| Compound | Space group | Theory | Bulk modulus B0 [GPa] |
|---|---|---|---|
| Al₂Ga₂N₃P | Pmm2, no. 25 | LDA | 163 |
| GaAlSb₂ | P4/mmm, no. 123 | GGA-PBEsol | 67 |